Calculated properties

Formula; System; Functional; Remark; Result
an S vacancy near the interface of amorphous SiO2 on monolayer MoS2; 1.5 Å into the monolayer MoS2 from interface 1, at a site bonded to 3 Mo; HSE06+D3(BJ); "one site in one model; one charge is only metastable; a nearby site is lower; a lower state of another sort isn't counted; includes a wider rearrangement of the stack; not converged with the cell's size; a broken-symmetry spin state; this method missed its lab check"; "ε(-1/-2) − E_VBM (monolayer MoS2) 2.13 eV; depth of the (-1/-2) trap level below the conduction band edge of monolayer MoS2 -0.01 eV; trap energy E_T − E_V for the -1/-2 transition, with respect to the a-SiO2 valence band 4.83 eV; E_c − E(-1/-2), amorphous SiO2 2.64 eV"
O vacancy near the interface between amorphous Al2O3 and monolayer MoS2, Al2O3 on top; 6.3 Å from interface 2 in a-Al2O3, coordinated by 3 Al; TASK; "one site in one model; one charge is only metastable; includes a wider rearrangement of the stack; not converged with the cell's size; an unsure charge correction; the same calculation in HSE06 missed its lab check"; ε(+1/0) − E_VBM (monolayer MoS2) 2.21 eV
S_O substitutional defect near the interface of amorphous HfO2 on 1L MoS2; 1.2 Å from interface 1 in a-HfO2, coordinated by 3 Hf; TASK; "one site in one model; includes a wider rearrangement of the stack; not converged with the cell's size; the same calculation in HSE06 missed its lab check"; ε(+4/0) − E_VBM (monolayer MoS2) 0.80 eV